Computed values

- Zr2Sn3Se10 (space group C2/m): rVV10 mean atomic volume 26.9 Å^3/atom
- CaPtZnAl2 (space group I4mm): PBEsol mean atomic volume 18.8 Å^3/atom
- Nb4ZnC2P (space group Amm2): r2SCAN mean atomic volume 14.1 Å^3/atom
- Pb3TeSeBr2 (space group P-1): PET-MAD-S 1.6 (machine-learned potential) mean atomic volume 37.1 Å^3/atom
- LaPd2Ga (space group P63/mmc): r2SCAN mean atomic volume 20.6 Å^3/atom
- SrCaO2 (space group P4/mmm): PET-MAD-S 1.6 (machine-learned potential) mean atomic volume 15.7 Å^3/atom
- Ti4NbRu5 (space group P4/mmm): PBEsol mean atomic volume 14.4 Å^3/atom
- Co8CuIrAl10 (space group P2/m): r2SCAN mean atomic volume 11.7 Å^3/atom
- Zr2Ir2CoNiAl2 (space group P-4m2): PBEsol mean atomic volume 14.8 Å^3/atom
- SrCdCr2O8 (space group I-4m2): PBEsol mean atomic volume 14.0 Å^3/atom
- TaNb3N5 (space group Cm): r2SCAN mean atomic volume 11.3 Å^3/atom
- BaAl2S4 (space group I422): PBEsol mean atomic volume 24.7 Å^3/atom